First-principles data

We ran ωB97X-D3(BJ) on the gas-phase protolysis Ru(acac)3 + HI → Ru(acac)2I + Hacac (Hacac: acetylacetone (enol), acac: acetylacetonate) and found that its d(Ru-O) for the reacting bond of reactant 1 is 2.00 Å, its MBO(Ru–O) for the reacting bond in the first reactant is 1.09, its Hirshfeld charge of Ru in the first reactant is 0.57 e, its length of the reacting H–I bond in the second reactant is 1.61 Å and its second-reactant Mayer bond order for the H–I bond that undergoes reaction is 0.99.